Sr3CaCu2Sb2 [P-4m2]
functional: r2SCAN
density: 4.815 g cm⁻³
nearest-neighbor distance averaged over all atoms: 3.328 Å
unit-cell edge length a: 5.488 Å
c: 7.714 Å
average distance from Sr to its 8 nearest neighbors: 3.371 Å
average distance from Ca to its 8 nearest neighbors: 3.305 Å

Nb3Mn2Ru [P4/mmm], point defect Hf_Nb (next to 8 Mn and 6 Nb), 1 in every 12 substituted
functional: PBEsol
energy of substitution: -0.48 eV

CsClF2 (010) surface [C2/m], thickness t = 12.1 Å
functional: HSE06
ionization energy: 7.16 eV

CsAlBiH [P3m1]
functional: HISS+SOC
calculated band-gap energy: 0.92 eV

NiCuTe [F-43m]
functional: LDA
DOS within ~0.2 eV of EF: 0.517 states/eV per atom
⟨vF⟩: 5.925 10⁵ m/s

BaAu2GeTe4 (010) surface [I222], thickness t = 15.9 Å
functional: PBEsol
calculated band-gap energy: 0.00 eV

La3Bi7, (010) surface slab, roughly 13 angstroms thick
functional: PBEsol
unit-cell edge length a: 4.814 Å
lattice constant b: 4.845 Å
nearest-neighbor distance averaged over all atoms: 3.361 Å
vertical distance between the top and bottom atoms: 10.46 Å

Ti2MoCu [P4/mmm]
functional: r2SCAN+SOC
remark: doubtful: it includes the strain energy of another functional's geometry
formation energy: -0.14 eV/atom